PBEsol run on MnNiF6 (11-20) in R-3, 7.4 Å thick layer finished: largest local magnetic moment (spin contribution) = 2.685 μB
r2SCAN+rVV10 run on KIrF6 (11-20) in R-3m, 11.4 Å thick layer finished: total magnetic moment per atom = 0.25 μB per atom